Simulation summary

LiHg2AsI2 [I-42d] by r2SCAN+rVV10 => electron effective mass 0.17 m_e
Na4Ti2Se3S3 [P1] by r2SCAN+rVV10 => density 3.32 g/cm³, cohesive energy 4.06 eV/atom
Cs2GeSbAs [C2/m] by r2SCAN => electronic permittivity by r2SCAN 6.42
Pd4PtZnSe [P4/mmm] by r2SCAN, from the optical spectrum => plasma energy of the free electrons 2.55 eV
InTiNbN4 (indium titanium niobium nitride) [Ima2] by r2SCAN => electronic permittivity 9.58, lowest optical vibration at Γ 48 cm⁻¹, highest vibration at Γ, with the longitudinal shift 858 cm⁻¹, mean frequency of the polar vibrations 282 cm⁻¹
Th-Pa-Co-Sn compound ThPa3Co4Sn4 [I-42m] by PBEsol => phonon-limited resistivity at 300 K along the best direction 184.25 μΩ cm, ratio of the highest to the lowest resistivity by direction 1.10, phonon-limited resistivity at 77 K by Ziman's formula 41.33 μΩ cm, rise of the phonon-limited resistivity with temperature at 300 K 0.342 % per K, Drude lifetime of the electrons at 300 K 7.1 fs, plasma energy in PBEsol 1.90 eV
Sc-Tc compound ScTc [Pm-3m] by r2SCAN => density 6.92 g/cm³, energy above competing phases 242 meV/atom, cohesive energy 5.16 eV/atom, states at Fermi level 1.28 per eV per atom
Y2Se3Br [C2/m] by rev-vdW-DF2 => volume 28 Å³/atom
Sc2RhO2 [I4/mmm], wavelength: 633, thickness: 10 by PBEsol, for the best-conducting or the mean polarisation => energy of the lowest plasmon for the best-conducting or the mean polarisation 9.13 eV
Zn(HCO2)(OH) [Cc] by HSE06 => theoretical band gap 6.5 eV
K2AgVSe4 (potassium silver vanadium selenide) [Fddd] by r2SCAN+rVV10 => formation energy -1.0 eV/atom
A15 Nb3Sb by r2SCAN => magnetic moment 0.0 μB/atom
Ag2InRhF8 [P-1] by r2SCAN+rVV10 => volume 14 Å³/atom
Ba2PtIrN2 [C2/m] by r2SCAN (remark: the magnetic order is undecided) => magnetic moment 0.0 μB/atom
PrAu2Si2 [I4/mmm] by PBEsol, harmonic => mean force constant of Au by PBEsol 91 N/m
Zr2NbAu [P42/mmc], wavelength: 633, thickness: 10 by r2SCAN, from the optical spectrum => plasma energy of the free electrons 3.64 eV